Calculated properties

We ran r²SCAN+rVV10 on Rb2AgP (space group Cmcm) and found that its magnetic moment is 0.00 μB per atom. When rubidium hexatitanate (space group C2/m) is calculated with HSE06 hybrid DFT, the theoretical least direct gap is 4.56 eV, the density is 4.07 g/cm³ and the energy above competing phases is -10 meV/atom. When vanadium tribromide (space group C2/m) is calculated with r²SCAN+U+rVV10, the volume is 27.7 Å³ per atom. When tetragonal bismuth cobaltate (space group P4mm) is calculated with r²SCAN+U fit to orders, mean field, the mean-field Néel temperature by the fit to orders is 550 K.